r2SCAN predicts that Ni3PtTiSi3 (space group Cmm2) (remark: doubtful: the cell and its end members may not have kept one structure) has an enthalpy of mixing ΔH$_{mix}$ from the Cmm2 end members Ni$_{4}$TiSi$_{3}$ and Pt$_{4}$TiSi$_{3}$ of 53.86 meV per atom.

LDA gives a neutral Sn vacancy defect (Vac$_{Sn}$) in Ag$_{4}$SnBi (space group #216) (24-atom cell, from the pure elements) (remark: doubtful: it includes the strain energy of another functional's geometry) an E$_{form}$ of 1.25 eV.

GAM gives Au$_{4}$In$_{4}$TeSe$_{7}$ (space group #6) an E$_{form}$ of -0.30 eV per atom.

MS-B86bl predicts that a substitutional Hg impurity at the Cu site (Hg$_{Cu}$) in CuIn$_{3}$As$_{2}$Te$_{2}$ (space group #115) (1 in 4) (remark: doubtful: it includes the strain energy of another functional's geometry) has a substitutional energy of 0.13 eV.

HSE06 gives Co$_{2}$Ni$_{3}$ (space group #139) a calculated bandgap of 0.00 eV.

HSEsol gives Ga$_{6}$Te$_{5}$Se (space group #8) a calculated bandgap of 1.49 eV.

r2SCAN predicts that a neutral Ga vacancy (site 3 of 4) in Ga4Al3P4As3 (space group Imm2) (28-atom cell) has an average displacement of first-nearest-neighbor atoms away from the defect site of -0.081 Å and a maximum displacement of a host atom from its unrelaxed position of 0.115 Å.

HSE06 gives ordered Hf$_{0.125}$Zr$_{0.875}$N (space group #187) a D(E) averaged from about 0.4 eV below to about 0.4 eV above E$_{F}$ of 0.204 states/eV per atom, an isotropic shear modulus μ (Hill approximation) of 165.3 GPa, an E$_{Hill}$ of 412.1 GPa, an elastic modulus C$_{11}$ of 530.5 GPa, an elastic modulus C$_{12}$ of 151.9 GPa and an elastic modulus C$_{13}$ of 122.6 GPa.

r2SCAN gives a neutral Sr vacancy defect (Vac$_{Sr}$) in Sr$_{8}$Rh$_{5}$ (space group #221) (26-atom cell) a D(E) averaged from about 0.4 eV below to about 0.4 eV above E$_{F}$ of 0.587 states/eV per atom.

PBEsol gives Cs2TiF4Cl2 (space group C2/m) (remark: doubtful) an electron effective mass of 8.09 m_e.

PBEsol gives the (110) surface plane of Sc$_{2}$HfPd$_{3}$Ge$_{3}$ (space group #38) (7.3 Å film) a surface energy γ of 1.97 J/m2.

r2SCAN gives Ti$_{2}$Pt$_{2}$S$_{5}$O$_{3}$ (space group #8) an E$_{form}$ of -1.21 eV per atom.

r2SCAN predicts that the (11$\bar{2}$0) surface plane of Ca$_{2}$MgO$_{3}$ (space group #164) (9.7 Å film) has a surface energy γ of 1.60 J/m2.

SevenNet-0 (machine-learned potential) gives a substitutional S impurity at the Se site (S$_{Se}$) (next to 1 Pd and 3 Rh) in Rh$_{5}$PdSe$_{8}$ (space group #22) (1 in 16) (remark: doubtful) a substitutional energy of -0.06 eV.

HSE06 gives a neutral Cu-on-Nb antisite in NbPd6Cu (space group P4/mmm) (32-atom cell) a D(E) averaged from about 0.4 eV below to about 0.4 eV above E$_{F}$ of 0.615 states/eV per atom.

HSE06 predicts that a (110) film of Ti4IrCu (about 8 Å thick) has a work function of 4.12 eV.

r²SCAN+D3(BJ) gives Zr4InC2S (space group P-6m2) a D(E) averaged from about 0.2 eV below to about 0.2 eV above E$_{F}$ of 0.226 states/eV per atom.

rVV10 predicts that Ga$_{2}$Te$_{5}$ (space group #36) has a bulk modulus B of 22 GPa.

PBEsol gives Ca2Cu8SbAs3 (space group Amm2) a D(E) averaged from about 0.4 eV below to about 0.4 eV above E$_{F}$ of 0.247 states/eV per atom and an enthalpy of mixing ΔH$_{mix}$ from the P42/mnm end members CaCu$_{4}$Sb$_{2}$ and CaCu$_{4}$As$_{2}$ of 8.407 meV per atom.

r2SCAN gives the (11$\bar{2}$0) surface plane of TiCuAl (space group #187) (6.3 Å film) a work function of 4.43 eV.

PET-OMAD-S+D3(BJ) (machine-learned potential) gives ScBiTe$_{3}$ (space group #160) an isotropic shear modulus μ (Hill approximation) of 26.61 GPa, an E$_{Hill}$ of 67.14 GPa, an elastic modulus C$_{11}$ of 76.63 GPa, an elastic modulus C$_{12}$ of 24.64 GPa, an elastic modulus C$_{13}$ of 34.81 GPa and an elastic modulus C$_{33}$ of 82.55 GPa.

BEEF-vdW predicts that Cu$_{2}$Ni$_{5}$ (space group #12) (remark: doubtful: it includes the strain energy of another functional's geometry) has an E$_{form}$ of 0.05 eV per atom.

MS1 gives Sr$_{2}$Au$_{4}$InGa$_{3}$ (space group #115) a D(E) averaged from about 0.4 eV below to about 0.4 eV above E$_{F}$ of 0.421 states/eV per atom.

optPBE-vdW predicts that the (100) surface of Ca2Rh2Sb (space group C2/c) (4.8 Å film) has a work function of 3.47 eV.

r2SCAN predicts that the (001) surface plane of CoTeO$_{3}$ (space group #62) (7.9 Å film) (remark: not the ground state) has a CBM depth below vacuum of 3.93 eV.

PBEsol predicts that a (010) film of Mg2Zn3Al2 (about 10 Å thick (on the ordered crystal's own axes), with Ag for the outermost Mg) (remark: doubtful) has a work function of 4.42 eV.

r2SCAN gives the (100) surface plane of AgCu$_{2}$Al$_{2}$ (space group #127) (10.7 Å film) a ⟨d$_{NN}$⟩ of 2.542 Å, a film thickness (nucleus to nucleus) of 9.354 Å and a shortest interatomic distance d$_{min}$ of 2.475 Å.

r2SCAN predicts that a substitutional Ni impurity at the In site (Ni$_{In}$) (11-fold site) in Pt$_{2}$In$_{3}$ (space group #164) (1 in 18) (remark: doubtful) has a substitutional energy of 1.58 eV.

PBEsol predicts that the (0001) surface plane of Ca$_{4}$Pt$_{3}$ (space group #166) (7.9 Å film) has a work function of 2.50 eV.

GAM predicts that the (010) surface plane of Au$_{4}$Cu$_{5}$Zn (space group #12) (7.7 Å film) has a D(E) averaged from about 0.2 eV below to about 0.2 eV above E$_{F}$ of 0.315 states/eV per atom.

vdW-DF2 gives the (11-20) surface of In5N2As2Sb (space group R3m) (8.0 Å film) (remark: doubtful: it includes the strain energy of another functional's geometry) a surface energy γ of 0.11 J/m2.

r2SCAN predicts that a substitutional Lu impurity at the Ti site (Lu$_{Ti}$) in C11b Ti$_{2}$Pd (1 in 18) has a D(E) averaged from about 0.4 eV below to about 0.4 eV above E$_{F}$ of 0.714 states/eV per atom.